| compound | symmetry | system | functional | density of states within about 0.4 eV of the Fermi energy [states/eV per atom] | spin polarisation in the vicinity of the Fermi level [%] | total magnetic moment per cell [μ_B] | largest single-site spin moment (m$_{max}$) [μ_B] |
|---|---|---|---|---|---|---|---|
| cobalt nickel indium antimonide CoNiInSb | Pmma | neutral indium antisite on the antimony site, 32-atom host supercell | PBEsol | 0.702 | -28.61 | 5.316 | 0.899 |